Calculated properties

- In₂MgGeN₄ (space group I-42m, No. 121): RPA@r2SCAN formation enthalpy -0.33 eV/atom
- InMgAsSe (space group R3m, No. 160): SevenNet-0 (machine-learned potential) formation enthalpy -0.69 eV/atom
- RhCa₈ (space group Fm-3m, No. 225): PET-OMat-S (machine-learned potential) formation enthalpy -0.13 eV/atom
- GeBi₂S₂Te₂ (space group Imm2, No. 44): PBEsol formation enthalpy -0.14 eV/atom
- Cr₄SiN₃ (space group P6₃/mmc, No. 194): r²SCAN (remark: not the ground state) formation enthalpy -0.54 eV/atom
- Al₆Hf₁₀N (space group P-31m, No. 162): r²SCAN formation enthalpy -0.57 eV/atom
- In₉LaCa₂ (space group I4/mmm, No. 139), I4/mmm-ordered, unlike-pair fraction 56%: r²SCAN formation enthalpy -0.46 eV/atom
- SiO₂ (space group C2/m, No. 12): r2SCAN+rVV10 formation enthalpy -3.01 eV/atom [lab value: SiO2 (phase not stated): formation enthalpy = -3.147 eV/atom (298.15 K, solid)]
- AuLa₅S₈ (space group I-4, No. 82): r²SCAN formation enthalpy -2.18 eV/atom
- BiNiZr (space group Cmcm, No. 63): SCAN+rVV10 formation enthalpy -0.45 eV/atom
- CdBiO2F (space group P21/m): rev-vdW-DF2 formation enthalpy -1.60 eV/atom
- YLaO₃ (space group R-3, No. 148), R-3-ordered, unlike-pair fraction 50%: SevenNet-l3i5+D3(BJ) (machine-learned potential) formation enthalpy -3.50 eV/atom
- NbZr₄N₅ (space group R-3m, No. 166): rMS-RPBEl formation enthalpy -1.48 eV/atom
- HfCu2Zn (space group P4/mmm): HSE06 formation enthalpy -0.05 eV/atom
- Cd₂SrBa (space group R3m, No. 160): PBEsol formation enthalpy -0.23 eV/atom
- Sc₄P₃S (space group Cmmm, No. 65): HSE06 formation enthalpy -1.85 eV/atom
- Ga₂Pd₉Hf (space group P4/mmm, No. 123): LDA formation enthalpy -0.65 eV/atom
- RbCs₂AsF₆ (space group Fm-3m, No. 225): r²SCAN formation enthalpy -2.70 eV/atom
- GeSnS₂Te₂ (space group P-3m1, No. 164): rev-vdW-DF2 formation enthalpy -0.21 eV/atom
- La₃Ag₄SbO₄S₄ (space group I4mm, No. 107): PBEsol formation enthalpy -1.73 eV/atom
- chalcopyrite AlAgS₂: PBEsol formation enthalpy -0.77 eV/atom
- AlW₄Mo₅ (space group P4/mmm, No. 123): SevenNet-l3i5 (machine-learned potential) formation enthalpy -0.07 eV/atom
- Pt₃Ir₃Rh₂ (space group C222, No. 21): PET-OMAD-S (machine-learned potential) formation enthalpy 0.00 eV/atom
- PtMo₂VS₈ (space group P2/m, No. 10): MACE-MPA-0 (machine-learned potential) (remark: doubtful: it includes the strain energy of another functional's geometry) formation enthalpy -0.50 eV/atom
- In2Ga3Al2N7 (space group R3m): PET-OMat-S (machine-learned potential) formation enthalpy -0.54 eV/atom
- CuIn₂Sb (space group Amm2, No. 38): PBEsol formation enthalpy 0.07 eV/atom
- NbTaAl₂O₈ (space group P-1, No. 2): PBEsol formation enthalpy -2.98 eV/atom
- Zr₂Te (space group Cmcm, No. 63): PET-OMat-S (machine-learned potential) formation enthalpy -0.49 eV/atom
- AuLi₅Y₄La₂ (space group I4/mmm, No. 139): SevenNet-l3i5 (machine-learned potential) formation enthalpy -0.02 eV/atom
- Ir₃TaO₈ (space group R-3, No. 148): PBEsol formation enthalpy -1.30 eV/atom
- Na2ZnSnSe4 (space group Fmm2): HSE06 formation enthalpy -0.82 eV/atom
- YRu (space group R-3m): HSE06 formation enthalpy -0.01 eV/atom